When a neutral vacant Te site in orthorhombic MnTe$_2$ (No. 63) (24-atom simulation cell) is calculated with HSE03, the total spin magnetic moment of the cell is 0.018 μB and the maximum site-projected spin moment is 4.149 μB. We ran PBEsol on substitutional Cr on the Mo site in rhombohedral WMoS$_2$Te$_2$ (No. 160) (substitution level 1/4) (remark: doubtful) and found that its total spin magnetic moment of the cell is 0.222 μB and its maximum site-projected spin moment is 0.944 μB. When substitutional Hf on the Nb site (3-fold site) in hexagonal perovskite Ba$_5$Nb$_4$O$_{15}$ (substitution level 1/4) is calculated with r²SCAN, the total spin magnetic moment of the cell is 1.001 μB and the maximum site-projected spin moment is 0.274 μB. We ran r2SCAN+D3(BJ) on substitutional Ge on the As site (site 1 of 2) in tetragonal Ba$_8$AgAs$_5$ (No. 82) (20% Ge substitution) and found that its total spin magnetic moment of the cell is 1 μB.